Within rev-vdW-DF2, CHCO adsorbed on Rh(111) already carrying 6.0 O adatoms per square nanometre (lateral cell area: 1.01 nm²) is found to have a shortest bond from adsorbate C to surface Rh of 2.01 Å, a C-H bond length within the adsorbate of 1.10 Å, a C-C bond length within the adsorbate of 1.45 Å and a C-O bond length within the adsorbate of 1.20 Å.